DFT results

Calculations on monoclinic ZrTi₂SnS₈ (zirconium titanium tin sulfide) [P2, No. 3] with r2SCAN+D3(BJ) yield a mean distance from the S site to its 3 nearest neighbours of 2.498 Å.
With r2SCAN+rVV10, we obtain for monoclinic HfSnPt₂S₈ (hafnium tin platinum sulfide) [C2/m, No. 12] a mean distance from the S site to its 3 nearest neighbours of 2.474 Å.